{"formula": "PTaO4", "sg": "Cmcm", "case": "on the lattice of PVO4", "xc": "DFT-PBE", "remark": "without LO-TO splitting", "highest Γ-point phonon frequency [cm-1]": 1067}
{"formula": "MnCo intermetallic", "sg": "#221", "xc": "DFT-PBE", "Debye temperature from elastic constants [K]": 521.7}